Simulation summary

PBEsol on r²SCAN geometries predicts that substitutional Ca on the Zn site at the (111) intrinsic stacking fault in ZnSe (F-43m) (charge state 0) (remark: not checked against measurements) has a segregation energy at the site closest to the fault plane (negative = bound) of -0.092 eV. transition-state theory on HSE06-D3(BJ)//r²SCAN+rVV10 gives the reaction O-H* + MoCl5 → O-MoCl4* + HCl on β-Si<sub>3</sub>N<sub>4</sub>(0001) surface with OH and NH densities of 6.0 and 6.0 nm⁻², respectively (1.50 nm² surface unit cell, gas-phase pressure of 10 Pa) (remark: r2SCAN+rVV10 missed its lab check on sticking probabilities; a higher saddle may lie on the way; includes a surface proton's move; the slab has a lower form) a log10(net TOF / s⁻¹) at 150 °C, without competing reactions of -6.4, a log10(net TOF / s⁻¹) at 250 °C, without competing reactions of -2.7, a log10(net TOF / s⁻¹) at 350 °C, without competing reactions of -0.7 and a log10(net TOF / s⁻¹) at 450 °C, without competing reactions of -0.5.